Computed values

DFT-r2SCAN gives HfMoGe [Pnma] a density of 11.25 g/cm³, an energy above competing phases of -41 meV/atom, a cohesive energy of 5.88 eV/atom and a states at Fermi level of 0.36 per eV per atom.

r2SCAN+U gives SrLaMnSbO6 [Pc] a density of 6.25 g/cm³ and an energy above competing phases of -23 meV/atom.

DFT-r2SCAN predicts that ZnBa2O3 [C2/c] has a density of 6.17 g/cm³, an energy above competing phases of -28 meV/atom and a cohesive energy of 4.80 eV/atom.

DFT-r2SCAN gives Sc3Se4 [Cmmm] a density of 4.70 g/cm³, an energy above competing phases of -9 meV/atom, a cohesive energy of 5.13 eV/atom and a states at Fermi level of 0.29 per eV per atom.

DFT-r2SCAN predicts that WC-type VN has a density of 6.36 g/cm³, an energy above competing phases of -188 meV/atom, a cohesive energy of 6.09 eV/atom and a states at Fermi level of 0.10 per eV per atom. In the lab, VN (NaCl type, Fm-3m) shows a cohesive energy of 6.395 eV per atom. In the lab, VN (phase not stated) shows a density of 6.13 g/cm³ (cubic).

DFT-r2SCAN gives Pd2AgAu [R3m] a density of 13.35 g/cm³, an energy above competing phases of 55 meV/atom, a cohesive energy of 3.67 eV/atom and a states at Fermi level of 0.70 per eV per atom.

DFT-r2SCAN predicts that TlAs [F-43m] has a density of 7.54 g/cm³, an energy above competing phases of 90 meV/atom, a cohesive energy of 2.42 eV/atom and a states at Fermi level of 0.02 per eV per atom.

r2SCAN+rVV10 gives BiSnIn [Pnma] a density of 8.42 g/cm³, an energy above competing phases of 119 meV/atom, a cohesive energy of 2.79 eV/atom and a states at Fermi level of 0.49 per eV per atom.

DFT-r2SCAN predicts that BeY2CaO5 [Pna21] has a density of 5.08 g/cm³, an energy above competing phases of 27 meV/atom and a cohesive energy of 6.65 eV/atom.

DFT-r2SCAN gives ZnSr3O [Pm-3m] a density of 4.16 g/cm³, an energy above competing phases of 75 meV/atom, a cohesive energy of 3.14 eV/atom and a states at Fermi level of 0.74 per eV per atom.

r2SCAN+rVV10 gives Zn5La4Sr [P4/mmm] a density of 6.08 g/cm³, an energy above competing phases of 19 meV/atom, a cohesive energy of 3.02 eV/atom and a states at Fermi level of 0.75 per eV per atom.

r2SCAN+rVV10 predicts that In5P3S3 [Pmm2] has a density of 4.39 g/cm³, an energy above competing phases of 42 meV/atom and a cohesive energy of 3.51 eV/atom.